DFT results

InGaPSb (space group P3m1), (11$\bar{2}$0) slab, slab thickness = 4.2 Å by DFT (r2SCAN) => specific surface energy 0.27 J m⁻²
BaMnAs2O8 (space group C2/m) by r²SCAN+rVV10 (remark: not the ground state) => theoretical bandgap energy 1.84 eV
Nb$_3$Au$_2$ (space group I4/mmm), Li incorporated on the Au sublattice ($\mathrm{Li_{Au}}$), 1 out of 10 by r²SCAN+D3(BJ)-ATM+SOC => energy of substitution 0.53 eV
Ti$_3$FeAl$_3$Si$_2$ (space group P31m), neutral Si-site vacancy ($\mathrm{V_{Si}}$), 27-atom supercell by BEEF-vdW => density of electronic states g(E) within roughly 0.4 eV on either side of the Fermi level 0.801 states/eV per atom
WIrRh$_2$ (space group Amm2), neutral antisite Rh on the W sublattice ($\mathrm{Rh_{W}}$) (site 1 of 2), pure-element reservoirs, 32-atom supercell by PET-OMAD-S (machine-learned potential) => formation energy E$_f$ 1.56 eV
Hf2IrAl8 (space group P4/mmm), neutral C interstitial, 33-atom cell by DFT-LDA => density of electronic states g(E) within roughly 0.4 eV on either side of the Fermi level 0.374 states/eV per atom
CoNi$_5$ (space group Cmmm), Au incorporated on the Ni sublattice ($\mathrm{Au_{Ni}}$) (site 2 of 3), 1 out of 30 by GAM (remark: doubtful: it includes the strain energy of another functional's geometry) => energy of substitution 0.89 eV
YSAG (yttrium scandium aluminum garnet), neutral antisite Sc on the Y sublattice ($\mathrm{Sc_{Y}}$), pure-element reservoirs, 80-atom supercell by WC (remark: doubtful: it includes the strain energy of another functional's geometry) => formation energy E$_f$ 0.96 eV